Simulation summary

Within r2SCAN+rVV10, the reaction O-H* + TiCl4 → O-TiCl3* + HCl (first ligand exchange) on amorphous Al2O3 with 7.2 OH per nm² (1.11 nm² cell) (remark: one patch of a glass that a learned potential made) is found to have a ZPE contribution to the adsorption energy of the precursor state before reaction of 0.06 eV.